- Mg2Zn3Se5 [R3m]: GGA-PBEsol static dielectric constant ε_0 9.1
- triclinic Cd2Zn4Se4STe [P1]: r²SCAN static dielectric constant ε_0 9.7
- tetragonal Mg2GeSiSb4 [I-4]: r2SCAN+D3(BJ)-ATM (remark: doubtful) static dielectric constant ε_0 13.3
- tetragonal MgCu2HfTe4 [I-42m]: r2SCAN+D3(BJ) (remark: doubtful) static dielectric constant ε_0 10.8
- hexagonal YScCO [P63mc]: GGA-PBEsol (remark: doubtful) static dielectric constant ε_0 22.9
- Sr2OI2 [Ibam], +2% biaxial strain in the (100) plane: r2SCAN+D4 static dielectric constant ε_0 10.0
- Be4Se3O [P-43m], +2% uniaxial strain along [110], other dimensions held: DFT-LDA static dielectric constant ε_0 9.8
- Lu2Si2O7 [C2/m], -1.5% biaxial strain in the (100) plane: GGA-PBEsol static dielectric constant ε_0 9.0